Calculated properties

* gaseous Co(acac)2, name: bis(acetylacetonato)cobalt: binary-encounter-Bethe (BEB) theory on G0W0 levels//ωB97X-D3(BJ) (remark: not checked against measurements) electron-impact TICS at 10 eV 0.501 Å², electron-impact TICS at 12 eV 1.62 Å², electron-impact TICS at 15 eV 4.34 Å², electron-impact TICS at 20 eV 11.3 Å², electron-impact TICS at 30 eV 22.0 Å², electron-impact TICS at 50 eV 31.8 Å²
* the aqueous cleavage of the Ge-Ge bond of GeH3-GeH3 (a cluster model of germanium) by F⁻ with NH4⁺, 3 further explicit waters, etchant at 1 mol/L, its parts already together, direct path with no adduct: ωB97M-V/C-PCM//B3LYP-D4 (remark: this method missed its lab check) relative Gibbs energy of the pre-reactive complex (25 °C, separated reactants as zero) 43.8 kJ/mol, ΔG_rel of the first intermediate vs. separated reactants, bond broken and new group bonded to the center, 25 °C 134.5 kJ/mol, ΔG of the second intermediate vs. separated reactants (bond broken, new group bound to the center, 25 °C) 135.5 kJ/mol, ΔG(separated reactants → H-transfer TS3) at 25 °C 143.8 kJ/mol, relative free energy of the product complex (PC) at 25 °C, with the sum of the isolated reactants set to zero 63.3 kJ/mol
* amorphous In-Ga oxide (In:Ga = 1:5), O atom (bonded to 3 Ga at 1.83 to 2.01 Å), defect-free, quenched sample 3: r2SCAN with semicore states (remark: such values missed their lab check; a learned potential made the glass) ¹⁷O quadrupolar coupling constant C_Q 5.23 MHz
* a single Mg adatom on α-cristobalite SiO2(101) with 4.9 single silanols per nm², unreacted with the surface: HSE06+D3(BJ)//r2SCAN+rVV10 (remark: the same calculation in r2SCAN+rVV10 missed its lab check) binding energy relative to the free atom (positive = bound) 0.31 eV
* cubic yttrium oxide [Ia-3], Sn incorporated on the Y sublattice, charge -2, spin 1/2, on the Y site with 6 O at a mean 2.28 Å, about C3 symmetry, nucleus: Y with 6 O at 2.21 to 2.36 Å, 3.56 Å from the atom with the most spin, mean of 3 alike: DD-PBE0 on HSE06 geometries (remark: this charge is never the stable one) N↑ − N↓ in the atom's Voronoi cell 0.062 electrons
* gas-phase ion-pair formation e⁻ + SiH(NMe2)2 → SiH(NMe2)⁻ + NMe2⁺ (rearranged) + e⁻: PBE0-D3(BJ)//ωB97X-D3(BJ) (remark: not checked against measurements) thermochemical reaction threshold ΔE(0 K) 7.95 eV
* gaseous MnCp(CO)(NCMe), name: (acetonitrile)(carbonyl)(cyclopentadienyl)manganese: ωB97M-V without VV10//ωB97X-D3(BJ) (remark: not checked against measurements; a ground state's spin is unsure) rotationally averaged electronic polarisability in the static limit 20.3 Å^3
* clean Cu2O(111) surface, C atom (bonded to 3 H and C; one of 2 alike) of intact adsorbed acetylacetone (enol), coverage 0.81 × 10¹⁴ cm⁻²: r2SCAN ΔSCF on r2SCAN+rVV10 geometries (remark: its lab check passed, but had no case like this; another termination may be more stable; the surface is metastable, as it has a lower form; includes a rearrangement of the slab) C 1s BE (vs. E_vac of the adsorbate-free surface, one-point calibration to experiment) 290.51 eV
* reconstructed bare monoclinic HfO2(001), recoil ejection of O from the surface, T = 0 K, cell area A = 1.06 nm², E_recoil = 12.32 eV, outward and ⊥ surface, O bound to 3 substrate Hf atoms, height −1.59 Å relative to the topmost atom, single trajectory: r2SCAN molecular dynamics force on O at 4.47 fs (positive back toward the surface) 2.48 eV/Å, force on O at 9.2 fs (positive back toward the surface) 3.67 eV/Å, force on O at 13.49 fs (positive back toward the surface) 4.95 eV/Å, force on O at 19.48 fs (positive back toward the surface) 2.68 eV/Å, force on O at 26.45 fs (positive back toward the surface) 2.67 eV/Å, force on O at 33.08 fs (positive back toward the surface) 2.36 eV/Å
* a-InGaZnO4 with 6.9 surface OH sites per nm², band of the antisymmetric deformation of CH3 bonded to C (mixed with the scissor of CH2 bonded to C and N; 4 modes per cell) at the reacting site before the step O-H* + O-SiH2(NEt2)* → (O)2SiH2* + HNEt2 (earlier: SiH2(NEt2)2 binds at O-H and loses NEt2 as HNEt2), simulation cell of 1.2 nm²: PBEsol (remark: such values missed their lab check in r2SCAN+rVV10; one small patch, and a learned potential made the glass) mean harmonic wavenumber weighted by IR intensity 1411 cm^-1
* c-silicon, interstitial Cr atom next to a substitutional C atom, overall spin moment 5 μB when the defect charge is +1, 4 μB when it is 0, metastable arrangement when it is +1: HSE06 (remark: the pair isn't bound at some charges) configuration coordinate displacement ΔQ for the +1/0 transition 6.11 amu^½ Å, maximum displacement of any atom between the q = +1 and q = 0 geometries 0.54 angstrom
* gaseous GaHBr2, name: dibromohydridogallium: G0W0@ωB97X-D3(BJ)//ωB97X-D3(BJ) (remark: not checked against measurements) binding energy of occupied level 2 counted down from the HOMO, degenerate levels counted once 11.0 eV, binding energy of occupied level 3 counted down from the HOMO, degenerate levels counted once 11.0 eV, binding energy of occupied level 4 counted down from the HOMO, degenerate levels counted once 11.6 eV, binding energy of occupied level 5 counted down from the HOMO, degenerate levels counted once 12.4 eV, binding energy of occupied level 6 counted down from the HOMO, degenerate levels counted once 12.7 eV, binding energy of occupied level 7 counted down from the HOMO, degenerate levels counted once 15.9 eV
* gas-phase oxygen transfer Cu(hfac) + N2O → CuO(hfac) + N2, hfac: hexafluoroacetylacetonate: ωB97X-D3(BJ) atomic charge of Cu in the first reactant from Hirshfeld population analysis 0.47 e, R_N–O (reacting bond in reactant 2) 1.18 angstrom, Mayer bond order of the second reactant's reacting nitrogen–oxygen bond 1.74, q_Hirshfeld(N) at the reaction site in reactant 2 0.22 e
* zincblende boron nitride, interstitial Al atom, q = +1, no scattering by free electrons or holes: HSE06 (partly with r2SCAN force constants) + T-matrix and Boltzmann transport (remark: the same calculation in r2SCAN missed its lab check on dopants that give free carriers; the defect's scattering is probably a little low; from a small supercell, whose images affect the defect strongly) defect density required to reduce the lattice thermal conductivity by 10% at room temperature 1.5e+18 cm^-3, defect density required to reduce the lattice thermal conductivity by 50% at room temperature 2.3e+19 cm^-3
* CuAu-type InGaAs2, Pd incorporated on the Ga sublattice, spin magnetic moments of 0 and 1 μB in charge states +1 and 0, respectively: HISS (remark: this method missed its lab check) (+1/0) CTL above the VBM 0.04 eV, (+1/0) CTL below the CBM 0.91 eV
* amorphous In-Ga oxide (In:Ga = 1:1), Ga atom (bonded to 4 O; 2.56 Å from the defect) at interstitial H (charge -1; as a hydroxyl; nearest metals Ga at 2.3 Å, Ga at 2.6 Å, In at 2.6 Å, Ga at 2.7 Å and In at 2.7 Å): LAK on r2SCAN geometries (remark: such values missed their lab check; a learned potential made the glass; metals trap two of the electrons, and in HSE06 such forms are almost never as stable as charge +1; includes a lasting rearrangement of the glass) ⁷¹Ga quadrupolar coupling constant C_Q -15.2 MHz
* HZO (HfZrO4) [Pc], Au incorporated on the Hf sublattice, spin magnetic moments of 0 and 1 μB in charge states -3 and -4, respectively: r2SCAN (remark: it has rearranged away from the named sites; one charge is never the lowest (negative U); such energies were too low in their lab check) vertical absorption energy for exciting an electron from the defect at charge -4 to the conduction band 1.54 eV
* amorphous Ta36Al24C40 (a-Ta36Al24C40), melted and then quenched: PBEsol (remark: some light atoms bonded to each other; a learned potential made the glass) density of states at the Fermi level 0.34 states/(eV atom)
* beta-silicon nitride, Si-on-N antisite next to Ge incorporated on the Si sublattice, charge +2, spin 1/2, on the N site with 3 Si at a mean 1.74 Å, about Cs symmetry, nucleus: Si with 3 N at 1.72 to 1.75 Å, 2.5 Å from the atom with the most spin, mean of 2 alike: r2SCAN on HSE06 geometries (remark: the isotropic part lacks core polarization) ²⁹Si isotropic hyperfine coupling constant -224 MHz, ²⁹Si anisotropic HFCC A_aniso (A∥ = A_iso + 2A_aniso) -20.8 MHz
* adsorbed W monomer on Ta(110) stretched biaxially by 1.5%: r2SCAN+rVV10 (remark: not checked against measurements) activation energy for adatom hopping along the easiest direction 0.856 eV
* amorphous La2Si2O7, reaction La-O + NH3 → La-NH2 + H-O of one molecule with one La-O bond, at one 2.64 Å bond picked as typical, with the attacked La bonded to 8 O, and the leaving O to 1 Si and 3 La at angles of 94°, 98° and 113° to the bond: transition-state theory on r2SCAN+rVV10 (remark: not checked against measurements; a learned potential made the glass; other bonds change too; the attacked bond doesn't fully break; a higher saddle may lie on the way; no tunnelling or back reaction) log₁₀ A (pre-exponential factor A in s⁻¹, with zero-point correction, 25 °C) 13.8, log₁₀ A (pre-exponential factor A in s⁻¹, with zero-point correction, 400 °C) 13.4, log₁₀ A (pre-exponential factor A in s⁻¹, with zero-point correction, 900 °C) 13.3
* tetragonal strontium titanate, O vacancy next to Mg incorporated on the Ti sublattice, q = 0, on O with 2×Ti at 1.96 Å and 4×Sr at 2.76 Å: r2SCAN O Bader charge averaged over 3 atoms located 2.1 Å from the center of the defect -1.36 e, Bader effective charge of an individual O atom at a distance of 2.2 Å from the defect center -1.36 e, Bader effective charge of an individual O atom at a distance of 3.0 Å from the defect center -1.36 e, Sr Bader charge averaged over 4 atoms located 3.0 Å from the center of the defect 1.62 e, Bader effective charge of an individual Ti atom at a distance of 3.1 Å from the defect center 2.19 e, O Bader charge averaged over 3 atoms located 3.3 Å from the center of the defect -1.33 e
* hydroxylated monoclinic ZrO2(-111) at 2.3 terminal OH nm⁻², 2.3 bridging OH nm⁻² and 2.3 H2O nm⁻², etch step *Zr + *OH + HF(g) + NH3(g) → *Zr-F + H2O(g) + NH3(g) (HF turning OH into H2O, with NH3 as the proton's relay), in-plane cell area of 1.33 nm²: rev-vdW-DF2//r2SCAN+rVV10 (remark: not checked against measurements; a better way to the gas may need less; the product is barely a minimum) ΔE for desorbing both volatile reaction products 1.69 eV
* 3C-silicon carbide [F-43m], Co incorporated on the Si sublattice, 3C polytype, charge 0, spin 1/2, about Cs symmetry, nucleus: Si with 4 C at 1.86 to 1.89 Å, 3.13 Å from the atom with the most spin: HSE06 (remark: the isotropic part lacks core polarization) weakest principal silicon-29 hyperfine coupling -20.8 MHz, middle principal silicon-29 HFC value by magnitude -21.5 MHz, ²⁹Si A-tensor eigenvalue of greatest magnitude -26.3 MHz
* wurtzite-phase AlN (0001) layer between two grounded Ti-terminated TiN (111) contacts, 8 cation planes thick, rock-salt TiN strained to fit the film, abrupt single-domain model, with 1 N added for each outermost cation at its top interface, polarized away from the top interface: RPBE on r2SCAN+rVV10 geometries (remark: the same calculation in HSE06 missed its lab check; an electrode reconstructed) Φn (P pointing away from the interface) 3.43 eV, Schottky barrier for electrons ΦBn (P toward the contact) 2.31 eV, EF − EV at the interface that the polarisation points away from 0.88 eV, Φp (P pointing toward the interface) 1.99 eV
* a free-standing (001) film of 6 cation layers cut from polar orthorhombic (Pca21) Hf0.5Zr0.5O2, polar axis c, Hf and Zr in alternate planes, 1×2 cell, with 2 × (OH⁻ added on the positive face and H⁺ added on the negative face), doped with 2 Sc for Hf and 1 O vacancy per 53 Å² cell, dopants in the middle layers: LDA on r2SCAN+rVV10 geometries (remark: not checked against measurements; includes a rearrangement of a face; sensitive to the arrangement of H; its sign can depend on which middle layer the dopants took) doping-induced change in the vacuum level difference (positive polar surface minus negative polar surface) -1.20 eV
* bixbyite indium oxide [Ia-3], Zn incorporated on the In sublattice next to Ti incorporated on the In sublattice, charge 0, on the In site with 6 O at 2.18 Å and the In site with 6 O at 2.13 to 2.23 Å, atom: Zn with 5 O at 2.01 to 2.50 Å, part of the defect: r2SCAN Zn Bader charge q (ground state) 1.34 e
* polar Pca2_1 ZrO2(001) slab between the (110) faces of two niobium electrodes shorted together, ferroelectric thickness 8 cation layers, mismatch strain applied to the bcc Nb metal, abrupt junctions, one domain, P referred to centrosymmetric cubic fluorite: RPBE on r2SCAN+rVV10 geometries (remark: the same calculation in r2SCAN+rVV10 missed its lab check; includes any change in the interface's bonding) change in electron barrier height on polarisation reversal (pointing away from the electrode minus towards it) 0.17 eV
* bulk diffusion of hydrogen in bcc tungsten: RPBE (remark: the same calculation in r2SCAN missed its lab check) total activation energy for diffusion 0.20 eV
* Si-terminated ZrSi2(021) surface with one Si atom at 5.6 Å depth replaced by Ta, lattice constants c < a < b, Ta shifts off the site in the relaxed structure: rev-vdW-DF2 Ta height above the topmost atoms of the clean surface -5.91 angstrom, off-site displacement of Ta 0.86 angstrom, shortest d(Ta–Si) 2.71 angstrom, shortest d(Ta–Zr) 2.77 angstrom, q_Bader(Ta) 0.31 e, largest shift in a host atom's position 0.42 angstrom
* scission of surface-bound NH2NH into surface-bound NH2 and NH on Rh(100): optB88-vdW//rev-vdW-DF2 (remark: not checked against measurements) ΔrE for separately adsorbed species -1.62 eV
* otherwise H-covered InN(0001), reaction CH3* + H* → CH4(g) (recombinative desorption) at two neighbouring top atoms (In-CH3 and In-H), H on three top atoms in four, 1.30 nm² cell: transition-state theory on RPBE//r2SCAN+rVV10 (remark: r2SCAN+rVV10 missed its lab check on barriers) log10(k/s⁻¹) at 400 °C -0.1, log10(k/s⁻¹) at 550 °C 2.2, log10(k/s⁻¹) at 700 °C 3.8